Calculated properties

Calculations on Pd3Sb (I4/mmm) with r²SCAN yield a CIE L* of 84, an a* value of -1, a CIELAB b* of 4 and a metric chroma C*ab of 4.
With HSE, we obtain for IrRhLa2P2O2 (P-4m2, no. 115) a calculated band-gap energy of 0.00 eV.
With r²SCAN, we obtain for AuSc2S (Cmcm, no. 63) (remark: metallic, and in good metals electrons carry most of the heat) a K/G of 2.37, a compressional wave velocity of 4.91 km s⁻¹, a transverse sound velocity of 2.55 km s⁻¹, an average sound speed v_avg of 2.85 km s⁻¹, a TD of 317 K and a κL,min of 0.78 W/m·K.
Calculations on K3VMo3O13·2H2O (C2/m, no. 12) with r²SCAN yield a ΔE(VB1–VB2) of 0.03 eV.
Calculations on Zn2Hf2Sc (Cmcm, no. 63) with r²SCAN yield a DOS at the Fermi level (SOC included) of 0.56 per eV per atom and a cohesion energy calculated with SO coupling of 4.02 eV atom⁻¹.
With r²SCAN, we obtain for ZnMgCa (Cmcm, no. 63) an average partial charge on calcium by Bader partitioning of 1.30 e, an average partial charge on magnesium by Bader partitioning of 0.97 e and an average partial charge on zinc by Bader partitioning of -2.28 e.
With r²SCAN, we obtain for Pt3Co (I4/mmm, no. 139) a ΔEf of -0.09 eV atom⁻¹.
Calculations on Al2Cu2PdCoTi2 (P-4m2, no. 115) with r²SCAN (remark: metallic, and in good metals electrons carry most of the heat) yield a K/G of 2.27, a compressional wave velocity of 6.09 km s⁻¹, a transverse sound velocity of 3.21 km s⁻¹, an average sound speed v_avg of 3.59 km s⁻¹, a TD of 448 K and a κL,min of 1.2 W/m·K.
Calculations on AlIrSc (Pnma, no. 62) with r²SCAN yield a CIE L* of 76, an a* value of 2, a CIELAB b* of -4 and a metric chroma C*ab of 4.
Calculations on RbTbCdTe3 (Cmcm) with r2SCAN+rVV10 yield an electric field gradient (EFG) Vzz at rubidium nuclei of -0.49 ×10²¹ V/m², a quadrupole asymmetry parameter for rubidium of 0.17, a Rb quadrupolar coupling constant CQ (absolute value) of 1.57 MHz, a highest zero-field quadrupole resonance frequency of the Rb nuclei of 0.790 MHz, an electric field gradient (EFG) Vzz at cadmium nuclei of -4.89 ×10²¹ V/m² and a quadrupole asymmetry parameter for cadmium of 0.51.
Calculations on Ga4Ir3RuCa2 (P-4m2, no. 115) with r²SCAN yield an average partial charge on calcium by Bader partitioning of 1.45 e, an average partial charge on ruthenium by Bader partitioning of -0.58 e, an average partial charge on iridium by Bader partitioning of -1.35 e and an average partial charge on gallium by Bader partitioning of 0.43 e.
With HSE, we obtain for Bi2Rb4O5 (Cm, no. 8) a calculated band-gap energy of 4.01 eV.